Computed values

Calculations on cubic AgSn3 in Pm-3m with r²SCAN yield a mean Fermi velocity of 8.976 10⁵ m/s. Calculations on Bi in P4/nmm (at 1 GPa) with GGA-PBEsol (remark: doubtful) yield a mean Fermi velocity of 13.55 10⁵ m/s.